{"compound": "C diffusion along the Σ27 (115)[1-10] symmetric tilt grain boundary in fcc Cu", "method": "PBEsol", "remark": "the same calculation in r2SCAN missed its lab check", "activation energy for migration of interstitial C along [1-10] [eV]": 0.45, "activation energy for migration of interstitial C along [55-2] [eV]": 1.58}